Computed values

At the DFT (r2SCAN) level, Sr6MgCu2 in Immm shows a mean Bader basin volume (Sr) of 30.8 Å³, a mean Bader basin volume (Mg) of 67.0 Å³ and a mean Bader basin volume (Cu) of 44.9 Å³.
At the hybrid DFT (HSE06) level, PaPu6O12 in R-3 shows a computed band gap of 0.12 eV.
According to r2SCAN+U, Tb2CuGe4O12 in P-1 has a mean spins with what they induce (Cu) of 1 μB.
At the r2SCAN+rVV10 level, dysprosium bismuthide in Fm-3m shows an electrons per atom (filled shells, Dy 5d) of 2.0, an electrons per atom (filled shells, Bi 6s) of 1.6, a band centre from the Fermi level (filled shells, Bi 6s) of -10.88 eV, an electrons per atom (filled shells, Bi 6p) of 3.8 and a band centre from the Fermi level (filled shells, Bi 6p) of -2.36 eV.
According to r2SCAN+U, MgFeAl6Si2O12(BO3)2 in Pmc21 has a field gradient Vzz (Mg) of 0.89 ×10²¹ V/m², a field gradient's asymmetry (Mg) of 0.57, a quadrupole coupling size (Mg) of 4.28 MHz, a highest NQR line (Mg) of 1.21 MHz, a field gradient Vzz (Fe) of 18.2 ×10²¹ V/m² and a field gradient's asymmetry (Fe) of 0.00.
At the DFT (r2SCAN) level, Y3Ga4Si2 in C2/m shows an absorption of a small sphere in water (400 to 700 nm) of 14 μm²/μm³ and an absorption of a small sphere in water (700 to 1350 nm) of 3.7 μm²/μm³.
At the DFT (r2SCAN) level, SrPt2In7 in I4/mmm shows a states at Fermi level with spin-orbit coupling of 0.47 per eV per atom.
According to r2SCAN shifted to the HSE06 gap+SOC, Y4AgBiS8 in R3m has a refractive index at 589 nm (across c) of 2.72 and a refractive index at 589 nm (along c) of 2.75.
At the DFT (r2SCAN) level, Ba2CuZn4Ga3 in P-4m2 shows an absorption of a small sphere in water (400 to 700 nm) of 19 μm²/μm³ and an absorption of a small sphere in water (700 to 1350 nm) of 5.6 μm²/μm³.
At the DFT (r2SCAN) level, Sr3Ag2Zn9 in Immm shows a volume of 20.2 Å³/atom.
According to DFT (r2SCAN), Ca2RhCuIn in Imm2 has a nearest neighbours (Rh–Cu) of 2.56 Å, a nearest neighbours (Rh–In) of 2.68 Å and a nearest neighbours (Ca–Cu) of 3.07 Å.
At the DFT (r2SCAN) level, Hf5AgSn3 in P6_3/mcm shows a bulk modulus of 124 GPa.
According to DFT (r2SCAN), Y2IrZnC in P4/mmm has an electrons per atom (filled shells, Y 4d) of 2.2, a band centre from the Fermi level (filled shells, Y 4d) of -2.68 eV, an electrons per atom (filled shells, Ir 5d) of 7.5, a band centre from the Fermi level (filled shells, Ir 5d) of -3.52 eV, an electrons per atom (filled shells, Zn 3d) of 10 and a band centre from the Fermi level (filled shells, Zn 3d) of -7.48 eV.
At the DFT (r2SCAN) level, ScHfAu2Ga2 in P-6m2 shows a formation energy of -0.68 eV/atom.
At the r2SCAN+U level, CsBa2UO5 in Immm shows a net magnetic moment of 0.00 μB/atom.
At the DFT (r2SCAN) level, Li2AgSb in F-43m shows a distance to the next valence band of 0.00 eV.
At the DFT (r2SCAN) level, ordered Sr0.75Ca0.25Al2 in P3m1 shows a states at the Fermi level of 0.48 per eV per atom.
According to DFT (r2SCAN), Sc2Co3Si in P6_3/mmc has a formation energy of -0.52 eV/atom.
According to DFT (r2SCAN), YIr3Cu2 in P6/mmm has an electrons per atom (filled shells, Y 4d) of 2.0, a band centre from the Fermi level (filled shells, Y 4d) of -3.06 eV, an electrons per atom (filled shells, Ir 5d) of 8.1, a band centre from the Fermi level (filled shells, Ir 5d) of -3.11 eV, an electrons per atom (filled shells, Cu 3d) of 9.6 and a band centre from the Fermi level (filled shells, Cu 3d) of -3.47 eV.
At the r2SCAN+rVV10 level, KCuAm2Se4 in Cmcm shows a states at Fermi level with spin-orbit coupling of 0.89 per eV per atom.
According to DFT (r2SCAN), Sr2Ir4GaSi3 in P-4m2 (remark: metallic, and in good metals electrons carry most of the heat) has a bulk over shear modulus of 2.40, a longitudinal sound speed of 4.75 km/s, a transverse sound speed of 2.46 km/s, a mean sound speed of 2.75 km/s, a Debye temperature of 314 K and a minimum lattice thermal conductivity of 0.79 W/(m K).
At the DFT (r2SCAN) level, Mg3Pt2Ge3 in Cmcm shows a nearest neighbours (Pt–Ge) of 2.48 Å, a nearest neighbours (Mg–Ge) of 2.75 Å and a nearest neighbours (Mg–Pt) of 2.77 Å.
According to DFT (r2SCAN), Ti6Bi2N in P-3m1 has an electrons per atom (filled shells, Ti 3d) of 2.9, a band centre from the Fermi level (filled shells, Ti 3d) of -1.46 eV, an electrons per atom (filled shells, Bi 6s) of 1.6, a band centre from the Fermi level (filled shells, Bi 6s) of -12.20 eV, an electrons per atom (filled shells, Bi 6p) of 3.8 and a band centre from the Fermi level (filled shells, Bi 6p) of -3.98 eV.
According to DFT (r2SCAN), Ag2IrF6 in P42/mnm has an electron mass (in the ab plane) of 27 m_e.
At the DFT (r2SCAN) level, SrPdWO6 in P312 shows a bulk modulus of 102 GPa.
At the DFT (r2SCAN) level, Mg5Zr in P-1 shows an interband ε2 (0.5 eV) of 80, an interband ε2 (0.75 eV) of 63, an interband ε2 (1 eV) of 46, an interband ε2 (1.25 eV) of 38, an interband ε2 (1.5 eV) of 27 and an interband ε2 (2 eV) of 22.
At the DFT (r2SCAN) level, ZrPtIn in P-62c shows an interband ε2 (3 eV) of 15 and an interband ε2 (5 eV) of 12.
According to hybrid DFT (HSE06), InZrTe in P4/nmm has a computed band gap of 0.00 eV.
According to hybrid DFT (HSE06), CsUBr5 in C2/c has a sizes of the largest moments within atomic spheres (U) of 1.94 μB.
According to DFT (r2SCAN), CaRuAl11 in C2/m has a permittivity at 633 nm (ε1) of -14 and a permittivity at 633 nm (ε2) of 32.
According to DFT (r2SCAN), Ti4PdBi in C2/m has a mean Bader charge (Ti) of 0.68 e, a mean Bader charge (Pd) of -1.56 e and a mean Bader charge (Bi) of -1.16 e.
At the r2SCAN+rVV10 level, Cs2PdWSe4 in Fddd shows a mean Bader charge (Cs) of 0.81 e, a mean Bader charge (Pd) of -0.08 e, a mean Bader charge (W) of 1.37 e and a mean Bader charge (Se) of -0.73 e.